First-principles data

NiPdGe (space group Pmn21, #31) by r²SCAN → N(E) within ~0.4 eV of EF 0.358 states/eV per atom